DFT results

Compound  Symmetry  System  Method  Remark  Result  experiment
4H-carborundum  -  Pd interstitial defect  r2SCAN with HSE06 band edges  further charges may be stable  ZPL (e⁻ capture at q = +1) 1.98 eV; relaxation energy for electron capture in charge state +1 0.44 eV; ⟨ħω⟩ (e⁻ capture, initial q = +1) 61 meV; classical electron capture barrier for charge state +1 1.36 eV; E_em (radiative e⁻ capture, initial charge +1) 1.54 eV; emission linewidth at 300 K for electron capture by the +1 charge state 0.42 eV  -
cubic diamond (carbon)  -  Sn-vacancy complex  HSE06  -  complex binding energy (energy cost of separating the pair) for E_F at the VBM 9.22 eV; complex binding energy (energy cost of separating the pair) for E_F at midgap 9.53 eV; complex binding energy (energy cost of separating the pair) for E_F at the CBM 11.22 eV; complex binding energy (energy cost of separating the pair) for neutral defects 9.56 eV  -
GaBiCa2O6  No. 14  Li substituting for Ca  DD-RSH-CAM  -  (3+/0) charge transition level above the VBM 1.68 eV; (3+/0) charge transition level below the CBM 1.93 eV; (0/−) charge transition level above the VBM 1.83 eV; (0/−) charge transition level below the CBM 1.78 eV  -
type-II clathrate germanium  No. 227  neutral lattice vacancy, 96g (0.07, 0.07, 0.37), germanium-rich growth  r²SCAN  -  defect formation energy 3.6 eV  Ge (diamond cubic, Fd-3m): vacancy formation energy 2 eV (approximate, charged vacancies, quenching)